Calculated properties

r²SCAN predicts that monoclinic NaSeO$_3$ (P2$_1$/m, #11) has a crystal density of 3.10 g/cm3, a formation energy with respect to competing phases of 48 meV atom⁻¹ and a cohesive energy E$_c$ of 3.63 eV atom⁻¹.
GGA-PBE gives tetragonal Cs$_2$Tl$_2$Bi (I4/m, #87) a crystal density of 5.56 g/cm3, a formation energy with respect to competing phases of -9 meV atom⁻¹ and a cohesive energy E$_c$ of 1.86 eV atom⁻¹.
GGA-PBE gives cubic K$_2$NaOsO$_6$ (Fm$\bar{3}$m, #225) a crystal density of 4.25 g/cm3, a formation energy with respect to competing phases of 80 meV atom⁻¹, a cohesive energy E$_c$ of 4.28 eV atom⁻¹ and a D(E$_F$) of 0.71 per eV per atom.
GGA-PBE predicts that tetragonal CsVS$_2$ (I$\bar{4}$2d, #122) has a crystal density of 3.39 g/cm3, a formation energy with respect to competing phases of 132 meV atom⁻¹, a cohesive energy E$_c$ of 4.07 eV atom⁻¹ and a D(E$_F$) of 0.46 per eV per atom.